Calculations on Sr2IBrF2 [P4mm] with r2SCAN shifted to the HSE06 gap + SOC yield an onset of direct absorption at 1 per μm of 5.66 eV, a computed onset above band gap of 0.24 eV, an onset of direct absorption at 10 per μm of 6.27 eV, a direct absorption at 589 nm of 0.00 per μm and an efficiency of an ideal solar cell 0.5 μm thick by direct absorption of 0.0 %.
With r2SCAN+rVV10 shifted to the HSE06 gap, we obtain for C9H27Si3Sn [R32] an onset of direct absorption at 1 per μm of 4.83 eV, a computed onset above band gap of 0.19 eV, an onset of direct absorption at 10 per μm of 5.08 eV, a direct absorption at 589 nm of 0.00 per μm and an efficiency of an ideal solar cell 0.5 μm thick by direct absorption of 0.0 %.
With r2SCAN+rVV10 shifted to the HSE06 gap, we obtain for K2AgZnCl5 [Cmc21] an onset of direct absorption at 1 per μm of 4.49 eV, a computed onset above band gap of 0.50 eV, an onset of direct absorption at 10 per μm of 6.20 eV, a direct absorption at 589 nm of 0.00 per μm and an efficiency of an ideal solar cell 0.5 μm thick by direct absorption of 0.0 %.
Calculations on NaSmCl4 [P-1] with r2SCAN+rVV10 shifted to the HSE06 gap (remark: 4f levels left out) yield an onset of direct absorption at 1 per μm of 5.88 eV, a computed onset above band gap of 0.18 eV, an onset of direct absorption at 10 per μm of 6.26 eV, a direct absorption at 589 nm of 0.00 per μm and an efficiency of an ideal solar cell 0.5 μm thick by direct absorption of 0.0 %.
Calculations on NdTaO4 [P21/c] with r2SCAN shifted to the HSE06 gap (remark: 4f levels left out) yield an onset of direct absorption at 1 per μm of 5.35 eV, a computed onset above band gap of 0.14 eV, an onset of direct absorption at 10 per μm of 5.62 eV, a direct absorption at 589 nm of 0.00 per μm and an efficiency of an ideal solar cell 0.5 μm thick by direct absorption of 0.0 %.
Calculations on RbSH [P21/m] with r2SCAN+rVV10 shifted to the HSE06 gap yield an onset of direct absorption at 1 per μm of 4.36 eV, a computed onset above band gap of 0.04 eV, an onset of direct absorption at 10 per μm of 5.21 eV, a direct absorption at 589 nm of 0.00 per μm and an efficiency of an ideal solar cell 0.5 μm thick by direct absorption of 0.0 %.
Calculations on alpha-Cs3Sb2Cl9 [P-3m1] with r2SCAN+rVV10 shifted to the HSE06 gap yield an onset of direct absorption at 1 per μm of 3.03 eV, a computed onset above band gap of 0.14 eV, an onset of direct absorption at 10 per μm of 3.24 eV, a direct absorption at 589 nm of 0.00 per μm and an efficiency of an ideal solar cell 0.5 μm thick by direct absorption of 4.0 %.
Calculations on Cs3Tl(SO4)2 [P-3m1] with r2SCAN shifted to the HSE06 gap yield an onset of direct absorption at 1 per μm of 6.38 eV, a computed onset above band gap of 0.63 eV, an onset of direct absorption at 10 per μm of 6.49 eV, a direct absorption at 589 nm of 0.00 per μm and an efficiency of an ideal solar cell 0.5 μm thick by direct absorption of 0.0 %.
Calculations on dittmarite-type KNiPO4·H2O with r2SCAN+U shifted to the HSE06 gap yield an onset of direct absorption at 1 per μm of 5.56 eV, a computed onset above band gap of 0.03 eV, an onset of direct absorption at 10 per μm of 5.92 eV, a direct absorption at 589 nm of 0.00 per μm and an efficiency of an ideal solar cell 0.5 μm thick by direct absorption of 0.0 %.
With r2SCAN+rVV10 shifted to the HSE06 gap, we obtain for Rb3Ce2NdSe6 [C2/m] (remark: 4f levels left out) an onset of direct absorption at 1 per μm of 3.22 eV, a computed onset above band gap of 0.31 eV, an onset of direct absorption at 10 per μm of 5.05 eV, a direct absorption at 589 nm of 0.00 per μm and an efficiency of an ideal solar cell 0.5 μm thick by direct absorption of 1.6 %.
Calculations on BaMo2O4(PO4)2 [P21/c] with r2SCAN shifted to the HSE06 gap yield an onset of direct absorption at 1 per μm of 4.55 eV, a computed onset above band gap of 0.06 eV, an onset of direct absorption at 10 per μm of 4.77 eV, a direct absorption at 589 nm of 0.00 per μm and an efficiency of an ideal solar cell 0.5 μm thick by direct absorption of 0.0 %.
Calculations on BaWO4 [I41/amd] with r2SCAN shifted to the HSE06 gap yield an onset of direct absorption at 1 per μm of 6.24 eV, a computed onset above band gap of 0.14 eV, an onset of direct absorption at 10 per μm of 6.64 eV, a direct absorption at 589 nm of 0.00 per μm and an efficiency of an ideal solar cell 0.5 μm thick by direct absorption of 0.0 %.